Calculated properties

transition-state theory on HSE06-D3(BJ)//r2SCAN+rVV10 run on amorphous Al2O3 with 7.2 OH/nm², reaction C3H9Si* + H2 → C3H10Si + H* at a full inhibitor layer of (dimethylamino)trimethylsilane (bound by SiMe3(NMe2) + H* → SiC3H9* + C2H7N; 2.7 per nm²), 1.11 nm² periodic slab, gas held at 10 Pa (remark: r2SCAN+rVV10 missed its lab check on layers' densities and losses; one patch of a glass that a learned potential made; the slab has a lower form; with estimated vibrations) finished: log10 of net reaction events per site per second at 150 °C, disregarding competing reactions = -24.8, log10 of net reaction events per site per second at 250 °C, disregarding competing reactions = -19.6, log10 of net reaction events per site per second at 350 °C, disregarding competing reactions = -16.0, log10 of net reaction events per site per second at 450 °C, disregarding competing reactions = -13.4
transition-state theory on HSE06-D3(BJ)//r2SCAN+rVV10 run on SiOCH model surface of methylated a-SiO2 (2.8 Si-CH3/nm², 1.4 OH/nm²), reaction O-H* + SiMe3(OMe) → O-SiMe3* + MeOH (SiMe3(OMe) = methoxytrimethylsilane), 1.45 nm² periodic slab, gas held at 10 Pa (remark: r2SCAN+rVV10 missed its lab check on sticking probabilities; one patch of a glass that a learned potential made; the slab may have a lower form) finished: log10 of net reaction events per site per second at 150 °C, disregarding competing reactions = -9.1, log10 of net reaction events per site per second at 250 °C, disregarding competing reactions = -7.8, log10 of net reaction events per site per second at 350 °C, disregarding competing reactions = -6.9, log10 of net reaction events per site per second at 450 °C, disregarding competing reactions = -6.3
transition-state theory on r2SCAN+rVV10 run on bare Ru(0001), reaction HfCp(NMe2)3 → C11H22HfN3* + H* (by C-H scission; HfCp(NMe2)3 = (cyclopentadienyl)tris(dimethylamido)hafnium) at a full inhibitor layer of butanethiol (bound by BuSH → C4H9S* + ½ H2; 5.7 per nm²), less one molecule per cell,, 1.57 nm² cell, gas at 10 Pa (remark: not checked against measurements; a higher saddle may lie on the way; a product has no bond to the surface, and might desorb; an unconfirmed saddle; assumes that the H is carried off; with estimated vibrations) finished: log10 of net reaction events per site per second at 150 °C, disregarding competing reactions = -26.3, log10 of net reaction events per site per second at 250 °C, disregarding competing reactions = -22.6, log10 of net reaction events per site per second at 350 °C, disregarding competing reactions = -20.1
transition-state theory on rev-vdW-DF2//r2SCAN+rVV10 run on amorphous Si3N4 with 4.3 NH2 and 4.3 NH per nm², reaction [C6H5S]* + Mo(CO)6 → [C6H5S]Mo(CO)5* + CO at a full inhibitor layer of benzenethiol (bound by PhSH + NH2* → C6H5S* + NH3; 3.4 per nm²), less one molecule per cell,, 1.16 nm² cell, gas at 10 Pa (remark: not checked against measurements; from a constrained structure, not a true saddle; its edge-sharing tetrahedra may be unusually reactive; one patch of a glass that a learned potential made; the slab has a lower form; with estimated vibrations) finished: log10 of net reaction events per site per second at 150 °C, disregarding competing reactions = -24.5, log10 of net reaction events per site per second at 250 °C, disregarding competing reactions = -20.0, log10 of net reaction events per site per second at 350 °C, disregarding competing reactions = -16.9